Computed values

tetragonal Ba₄In₂O (I4₁/amd, no. 141), zinc dopant on an indium site, 1 in 8; DFT-PBEsol; substitution energy E_sub: 1.05 eV
tetragonal Ca₂Cu₄PSi₃ (P4mm, no. 99), neutral silicon vacancy (site 1 of 3), 30-atom cell; DFT-PBEsol; density of states N(E) averaged over approximately E_F ± 0.4 eV: 0.289 states/eV per atom